a bilayer of α-In2Se3 (fourfold side down) on α-In2Se3 (fourfold side up) in AcBbA BcCaB stacking, at +1% biaxial strain, sites lettered from the bottom, anions in capitals
functional: DFT (LDA)
remark: not checked against measurements; a layer's own planes slip at some shifts, so it may keep its form only by symmetry
vertical distance between the nearest atomic planes of adjacent layers: 2.866 Å
potential step (top vacuum minus bottom vacuum): -7.7 mV
ω_shear (rigid layers): 13.5 cm^-1
rigid-layer LBM frequency: 22.7 cm^-1
electrostatic potential offset Δφ of the upper layer relative to the lower (averaged over atomic positions): -9.8 mV